Computed values

| Crystal | Space group | Case | Method | Remark | Result | measured |
|---|---|---|---|---|---|---|
| Au6AgSn | P-6m2 | neutral Ag on the Au site (AgAu) (site 2 of 2), 24-atom simulation cell, with respect to the elemental phases | r²SCAN | - | formation energy E_f -0.11 eV | - |
| Pb8Bi4IBr3 | R-3m | - | PET-MAD-S 1.6 (machine-learned potential) | - | E_form -0.39 eV/atom | - |
| FeMn2Co3Pt4 | Amm2 | - | r²SCAN | - | density of electronic states g(E) within roughly 0.4 eV on either side of the Fermi level 0.610 states/eV per atom; electron spin polarization in an energy window around EF -37.78 %; maximum spin magnetic moment on a single atom 4.053 μ_B | - |
| NpB12 | Fm-3m | - | r²SCAN | - | net spin moment 0.29 μB/atom | - |
| Sc3Ru2NiSn3 | - | slab model of the (10-10) surface, approximately 13 Å thick, indexed in the ordered unit cell, with Lu on the outermost Sc sites | r²SCAN | - | density of electronic states g(E) within roughly 0.2 eV on either side of the Fermi level 0.775 states/eV per atom | - |
| Mg14GaSn | P-6m2 | neutral N interstitial (N_i), 32-atom supercell | PBEsol | - | density of electronic states g(E) within roughly 0.4 eV on either side of the Fermi level 0.406 states/eV per atom | - |
| Sc3Ge2 | R-3 | Sc-site Ta (TaSc) (13-fold site), 1 out of 18 | optB88-vdW | - | density of electronic states g(E) within roughly 0.4 eV on either side of the Fermi level 0.752 states/eV per atom | - |
| Ca3MnN3 | Cmcm | N-site O (ON) (5-fold site), 1 out of 12 | HSE12 | - | computed largest spacing between adjacent energy levels near the Fermi level 1.420 eV; computed occupied-unoccupied gap 1.420 eV; M_tot per cell 1 μ_B; maximum spin magnetic moment on a single atom 3.048 μ_B | - |
| Ru5Ir6Co | Immm | - | PBEsol | - | lowest Γ-point phonon frequency excluding acoustic modes (imaginary reported as negative) 123.7 1/cm | - |
| Cr3Si-type Nb3Rh | - | - | LDA | - | density of electronic states g(E) within roughly 0.4 eV on either side of the Fermi level 0.916 states/eV per atom | - |
| NbSe2 | P63/mmc | Nb-site Sn (SnNb) (site 2 of 2), 1 out of 12 | r²SCAN+rVV10 | - | density of electronic states g(E) within roughly 0.4 eV on either side of the Fermi level 0.563 states/eV per atom | - |
| Ta2Co3Au2 | R-3m | - | r²SCAN+rVV10 | doubtful: a missing or small moment may come from starting with too little spin, or none | density of electronic states g(E) within roughly 0.4 eV on either side of the Fermi level 0.728 states/eV per atom | - |
| (110) ScTiIrNi surface | F-43m | 8.8 Å thin film | r²SCAN+rVV10 | - | surface formation energy 1.79 J m⁻² | - |
| wurtzite AlN | P63mc | Al-site Ir (IrAl), 1 out of 24 | GW (G₀W₀@r²SCAN) | - | computed largest spacing between adjacent energy levels near the Fermi level 2.415 eV; computed occupied-unoccupied gap 2.415 eV | undoped AlN (P63mc): band gap 6.1 eV (direct) |
| Ti3MoRu2 | P4/mmm | (101) surface, 11.6 Å film | PBEsol | - | surface formation energy 2.94 J m⁻² | - |
| (001) Ag2SeO4 surface | Fddd | 15.7 Å thin film | r²SCAN | - | IP 6.46 eV | - |